SiBr4 adsorbed on a free monolayer of MoS2, coverage 0.72 per nm², intact | RPBE-D3//r²SCAN+rVV10 (remark: not checked against measurements) | adsorption energy, defined as E(adsorbate/surface) − E(surface) − E(free adsorbate): -0.53 eV
SiMe3Cl adsorbed on β-Si3N4(0001) with 6.0 NH2 and 6.0 NH per nm², intact molecule, surface coverage 0.67 nm^-2 | RPBE-D3//r²SCAN+rVV10 (remark: not checked against measurements) | adsorption energy, defined as E(adsorbate/surface) − E(surface) − E(free adsorbate): -0.47 eV
HCl adsorbed on Si-terminated CoSi2(111) precovered with 2.0 Co(Cp) per nm², surface cell area 1.49 nm² | rev-vdW-DF2 (remark: this method missed its lab check on clean surfaces) | energy of adsorption (negative = exothermic): -0.61 eV
atomic Cl adsorbed on fluorinated rutile SnO2(110), with 4.7 terminal F and 4.7 bridging F per nm², 0.78/nm² coverage | HSE06-D3//r²SCAN+rVV10 (remark: not checked against measurements; depends on the slab's thickness) | adsorption energy, defined as E(adsorbate/surface) − E(surface) − E(free adsorbate): -0.21 eV | adsorption energy relative to ½ Cl2: 1.11 eV
Zr(NEt2)4 adsorbed on hydroxylated α-Al2O3(0001), with 15.3 bridging OH per nm², coverage 0.73 per nm², intact | ωB97M-V//r²SCAN+rVV10 (remark: not checked against measurements) | adsorption energy, defined as E(adsorbate/surface) − E(surface) − E(free adsorbate): -1.33 eV
atomic O adsorbed on fluorinated hexagonal La2O3(0001), with 15.0 F per nm², 0.83/nm² coverage | HSE06-D3//r²SCAN+rVV10 (remark: not checked against measurements; the clean slab may have lower forms; one of several forms of this termination; the surface is metastable, as it has a lower form; a bond of the surface opens) | adsorption energy, defined as E(adsorbate/surface) − E(surface) − E(free adsorbate): -2.65 eV | adsorption energy relative to ½ O2: 0.07 eV
H2S adsorbed on GaN(0001), with H on three in four of the top Ga atoms, coverage 0.95 per nm², intact | r²SCAN+rVV10 (remark: not checked against measurements; the slab has an unscreened polarization field) | adsorption energy, defined as E(adsorbate/surface) − E(surface) − E(free adsorbate): -1.27 eV
GaMe3 adsorbed on Si(111), with one Cl on each top Si atom, coverage 0.87 per nm², intact | HSE06-D3//r²SCAN+rVV10 (remark: not checked against measurements) | adsorption energy, defined as E(adsorbate/surface) − E(surface) − E(free adsorbate): -0.42 eV